Simulation summary

Crystal; System; Method; Remark; Result
an isolated pair of neutral Si and Ba atoms; lowest electronic state found, head-on collision, by centre-of-mass energy; scalar-relativistic ωB97M-V; not checked against measurements; "r_min(E = 1000 eV) 0.565 Å; r_min(E = 3000 eV) 0.3795 Å"
an isolated pair of neutral Be and S atoms; lowest electronic state found, head-on collision, by centre-of-mass energy; scalar-relativistic r2SCAN; not checked against measurements; "r_min(E = 1 eV) 1.319 Å; r_min(E = 3 eV) 1.262 Å; r_min(E = 10 eV) 1.130 Å; r_min(E = 30 eV) 0.922 Å; r_min(E = 100 eV) 0.633 Å; r_min(E = 300 eV) 0.4327 Å"
isolated neutral As–Nb diatomic system; lowest electronic state found, head-on collision, vs. center-of-mass energy; scalar-relativistic MP2; not checked against measurements; "r_min(E = 1 eV) 1.778 Å; r_min(E = 3 eV) 1.717 Å; r_min(E = 10 eV) 1.582 Å; r_min(E = 30 eV) 1.376 Å; r_min(E = 100 eV) 1.107 Å; r_min(E = 300 eV) 0.854 Å"
isolated neutral S–Cu diatomic system; lowest electronic state found, head-on collision, vs. center-of-mass energy; scalar-relativistic LDA; not checked against measurements; "r_min(E = 1000 eV) 0.4794 Å; r_min(E = 3000 eV) 0.3214 Å"